Simulation summary

Ga2S2Te [I41md] / DFT-HSE06 (remark: doubtful: two programs disagree under PBEsol) / average nearest-neighbor distance ⟨dNN⟩: 2.349 Å
SiGeO4 [I-4], 1 + 1 superlattice / DFT-HSE06 (remark: doubtful: two programs disagree under PBEsol) / average nearest-neighbor distance ⟨dNN⟩: 1.636 Å / mean interatomic distance between germanium and its 4 nearest neighbouring atoms: 1.728 Å
WMoRu2 [P4/mmm, tetragonal] / DFT-r2SCAN / average nearest-neighbor distance ⟨dNN⟩: 2.739 Å / a: 2.772 Å / lattice parameter c: 7.653 Å / mean interatomic distance between ruthenium and its 12 nearest neighbouring atoms: 2.750 Å
Ba4Sb2Sn2AsP [P-1], 2 + 2 superlattice / DFT-r2SCAN (remark: doubtful: differences from other cells or methods may come from unequal k-meshes, smearings or other settings) / average nearest-neighbor distance ⟨dNN⟩: 2.883 Å / a: 7.764 Å / b-axis lattice constant: 9.379 Å / lattice parameter c: 11.28 Å / mean nearest-neighbour distance of P: 2.548 Å / mean nearest-neighbour distance of As: 2.645 Å